Simulation summary

* wurtzite AlN with 8.33% Cr on the cation sublattice, unstressed, one Al44Cr4N48 SQS, uniform polarity inversion across the flat-layer hexagonal state: LDA (remark: not checked against measurements; an electronic state is unsure) polarization switching barrier 135.8 meV per formula unit, energy of the polarization-reversed state with respect to the starting state, for a fixed dopant arrangement -0.5 meV per formula unit
* wurtzite AlN with 66.7% Ga on the cation sublattice, σ = 0, Ga32Al16N48 SQS (one configuration), lowest path found for P reversal of 48 f.u., no constraint on the path: r²SCAN+rVV10 (remark: not checked against measurements) polarization switching barrier 112.9 meV per formula unit
* wurtzite AlN with 2.08% B on the cation sublattice, unstressed, one Al47BN48 SQS, uniform polarity inversion across the flat-layer hexagonal state: LDA (remark: not checked against measurements) polarization switching barrier 206.8 meV per formula unit, energy of the polarization-reversed state with respect to the starting state, for a fixed dopant arrangement 0.0 meV per formula unit
* polar orthorhombic (Pca21) Hf0.5Zr0.5O2 with Y on 6.25% of the cation sites and compensating vacancies on 1.56% of the O sites, biaxially strained (-2%) (001) film, single Hf15Zr15Y2O63 SQS, coherent polarization reversal, O-crossing path through Pbcm (cation planes traversed): r2SCAN (remark: not checked against measurements) polarization switching barrier 146.6 meV per formula unit, energy of the polarization-reversed state with respect to the starting state, for a fixed dopant arrangement 2.9 meV per formula unit, c-axis spontaneous polarization, half the polarization change on switching 66.6 μC/cm2
* polar orthorhombic (Pca21) ZrO2 with Y on 6.25% of the cation sites and compensating vacancies on 1.56% of the O sites, (111) film at +1% biaxial strain, one quasi-random Zr30Y2O63 cell, uniform polarization reversal through the tetragonal structure: PBEsol (remark: not checked against measurements) polarization switching barrier 27.7 meV per formula unit, energy of the polarization-reversed state with respect to the starting state, for a fixed dopant arrangement 11.7 meV per formula unit, c-axis spontaneous polarization, half the polarization change on switching 46.5 μC/cm2
* polar o-ZrO2 with 6.25% of the cations replaced by Ti, (001)-oriented film at -3% epitaxial strain, biaxial, one Zr30Ti2O64 special quasirandom structure, uniform switching in which polar layers become spacers and vice versa: HSE06 on r²SCAN+rVV10 geometries (remark: not checked against measurements) polarization switching barrier 45.4 meV per formula unit
* wurtzite GaN with 16.7% Gd on the cation sublattice, (0001) film, +3% biaxial strain, Ga40Gd8N48 SQS cell, homogeneous polarization switching via the h-BN-like structure: PBEsol (remark: not checked against measurements) polarization switching barrier 312.7 meV per formula unit, energy of the polarization-reversed state with respect to the starting state, for a fixed dopant arrangement 1.0 meV per formula unit
* Be-substituted wurtzite AlN, 6.25% on cation sites, with 2.08% of N sites vacant to compensate, unstressed, one Al45Be3N47 SQS, uniform polarity inversion across the flat-layer hexagonal state: LDA (remark: not checked against measurements) polarization switching barrier 156.6 meV per formula unit, energy of the polarization-reversed state with respect to the starting state, for a fixed dopant arrangement -0.5 meV per formula unit, c-axis spontaneous polarization, half the polarization change on switching 131.3 μC/cm2
* polar orthorhombic (space group No. 29) HfO2 co-substituted with Al (6.25% of cation sites) and Sc (6.25% of cation sites) plus compensating O-site vacancies (3.12% of O sites), stress-free, one SQS (Hf28Al2Sc2O62), homogeneous switching, polar layers become spacers and spacers become polar: LDA (remark: not checked against measurements) polarization switching barrier 48.7 meV per formula unit, energy of the polarization-reversed state with respect to the starting state, for a fixed dopant arrangement 33.5 meV per formula unit, c-axis spontaneous polarization, half the polarization change on switching 44.9 μC/cm2
* polar orthorhombic (Pca21) ZrO2 with B on 6.25% of the cation sites and compensating vacancies on 1.56% of the O sites, 0 GPa, one Zr30B2O63 quasirandom supercell, spatially uniform +P to −P switching, tetragonal pathway: PBEsol (remark: not checked against measurements; the saddle didn't fully converge; the tetragonal structure is distorted) polarization switching barrier 65.1 meV per formula unit
* wurtzite AlN with Sc on 33.3% of the cation sites, (0001) film at -3% biaxial strain, one quasi-random Al32Sc16N48 cell, lowest unconstrained path found for polarization reversal in 48 formula units: LDA (remark: not checked against measurements) polarization switching barrier 73.8 meV per formula unit
* Gd- and Ta-codoped o-HfO2 (Pca2₁), Gd at 6.25% and Ta at 6.25% of the cation sublattice, σ = 0, Hf28Gd2Ta2O64 SQS (one configuration), lowest path found for P reversal of 32 f.u., no constraint on the path: r²SCAN+rVV10 (remark: not checked against measurements) polarization switching barrier 54.8 meV per formula unit
* wz-GaN:Ca,Ti with 8.33% Ca and 8.33% Ti as percentages of all cation sites, σ = 0, Ga40Ca4Ti4N48 SQS (one configuration), lowest path found for P reversal of 48 f.u., no constraint on the path: r²SCAN+rVV10 (remark: not checked against measurements) polarization switching barrier 92.1 meV per formula unit
* wurtzite Al0.75Sc0.25N with 8.33% In on the cation sublattice, σ = 0, Al32Sc12In4N48 SQS (one configuration), lowest path found for P reversal of 48 f.u., no constraint on the path: HSE06 on r²SCAN+rVV10 geometries (remark: not checked against measurements) polarization switching barrier 73.8 meV per formula unit
* wurtzite GaN with 16.7% Yb on the cation sublattice, σ = 0, Ga40Yb8N48 SQS (one configuration), lowest path found for P reversal of 48 f.u., no constraint on the path: LDA (remark: not checked against measurements) polarization switching barrier 97.6 meV per formula unit
* polar orthorhombic (Pca21) Hf0.5Zr0.5O2 with Al on 12.5% of the cation sites, Ce on 6.25% of the cation sites and compensating vacancies on 3.12% of the O sites, stress-free, one quasi-random Hf13Zr13Al4Ce2O62 cell, uniform polarization reversal with oxygen crossing the cation planes, through Pbcm: PBEsol (remark: not checked against measurements) polarization switching barrier 160.4 meV per formula unit, energy of the polarization-reversed state with respect to the starting state, for a fixed dopant arrangement -0.2 meV per formula unit, c-axis spontaneous polarization, half the polarization change on switching 83.9 μC/cm2
* polar orthorhombic (Pca21) ZrO2 with Mn on 6.25% of the cation sites and compensating vacancies on 3.12% of the O sites, stress-free, one SQS (Zr30Mn2O62), homogeneous switching, polar layers become spacers and spacers become polar: PBEsol (remark: not checked against measurements) polarization switching barrier 47.7 meV per formula unit, energy of the polarization-reversed state with respect to the starting state, for a fixed dopant arrangement 39.5 meV per formula unit, c-axis spontaneous polarization, half the polarization change on switching 47.9 μC/cm2
* polar orthorhombic (Pca21) Hf0.5Zr0.5O2 with Sc on 6.25% of the cation sites and compensating vacancies on 1.56% of the O sites, (001) epitaxial film, biaxial strain of 0%, alloy modelled by one Hf15Zr15Sc2O63 SQS, spatially uniform switching via a tetragonal structure: PBEsol (remark: not checked against measurements) polarization switching barrier 47.3 meV per formula unit, energy of the polarization-reversed state with respect to the starting state, for a fixed dopant arrangement 5.8 meV per formula unit, c-axis spontaneous polarization, half the polarization change on switching 50.7 μC/cm2
* polar o-ZrO2 with 6.25% of the cations replaced by Ce, (001) film, biaxial strain ε = -3%, one Zr30Ce2O64 quasirandom cell, lowest-lying unconstrained +P to −P path found, 32 f.u.: r2SCAN (remark: not checked against measurements; the path passes a structure below both polar states) polarization switching barrier 31.4 meV per formula unit
* wurtzite GaN with 50% In on the cation sublattice, unstressed, one Ga24In24N48 SQS, uniform polarity inversion across the flat-layer hexagonal state: HSE06 on r²SCAN+rVV10 geometries (remark: not checked against measurements) polarization switching barrier 387.4 meV per formula unit
* polar orthorhombic (Pca21) HfO2 with Mg on 3.12% of the cation sites and compensating vacancies on 1.56% of the O sites, biaxially strained (-2%) (001) film, single Hf31MgO63 SQS, coherent polarization reversal, O-crossing path through Pbcm (cation planes traversed): PBEsol (remark: not checked against measurements) polarization switching barrier 139.2 meV per formula unit, energy of the polarization-reversed state with respect to the starting state, for a fixed dopant arrangement -0.1 meV per formula unit, c-axis spontaneous polarization, half the polarization change on switching 65.7 μC/cm2
* polar orthorhombic (Pca21) Hf0.5Zr0.5O2 with B on 6.25% of the cation sites and compensating vacancies on 1.56% of the O sites, 0 GPa, one Hf15Zr15B2O63 quasirandom supercell, spatially uniform +P to −P switching, tetragonal pathway: r²SCAN+rVV10 (remark: not checked against measurements; the tetragonal structure is distorted) polarization switching barrier 93.1 meV per formula unit, energy of the polarization-reversed state with respect to the starting state, for a fixed dopant arrangement 14.0 meV per formula unit, c-axis spontaneous polarization, half the polarization change on switching 45.9 μC/cm2
* polar orthorhombic (Pca21) Hf0.5Zr0.5O2 with Gd on 6.25% of the cation sites and F on 3.12% of the anion sites, stress-free, one quasi-random Hf15Zr15Gd2O62F2 cell, uniform polarization reversal with oxygen crossing the cation planes, through Pbcm: HSE06 on r²SCAN+rVV10 geometries (remark: not checked against measurements) polarization switching barrier 169.7 meV per formula unit
* Lu- and Nb-codoped o-ZrO2 (Pca2₁), Lu at 6.25% and Nb at 6.25% of the cation sublattice, σ = 0, Zr28Lu2Nb2O64 SQS (one configuration), lowest path found for P reversal of 32 f.u., no constraint on the path: PBEsol (remark: not checked against measurements; its saddle is one of uniform reversal) polarization switching barrier 33.4 meV per formula unit